HSE06 gives Se on As's site next to a vacancy of Ga in zinc-blende GaAs (space group F-43m) (charge 0, spin 1, about Cs symmetry) (remark: the ground state is unsure) a summed spin population Σρ(As) of 1.71 electrons, a summed spin population Σρ(Ga) of 0.28 electrons and a summed spin population Σρ(Se) of 0.01 electrons. PBEsol on HSE06 geometries predicts that a nearest-neighbor Cl_C–As_Si pair in 4H-SiC (space group P6₃mc, #186) (4H, charge -1, S = 1/2, hexagonal C and Si sites, approx. C1 symmetry) has a summed spin population Σρ(As) of 0.00 electrons, a summed spin population Σρ(C) of 0.32 electrons, a summed spin population Σρ(Cl) of 0.02 electrons and a summed spin population Σρ(Si) of 0.67 electrons. PBEsol on HSE06 geometries predicts that a nearest-neighbor S_Si–As_Si pair in Si (0 charge state, S = 1/2, symmetry close to Cs) (remark: the cell is far too small for this state) has a summed spin population Σρ(As) of 0.01 electrons, a summed spin population Σρ(S) of 0.03 electrons and a summed spin population Σρ(Si) of 0.96 electrons.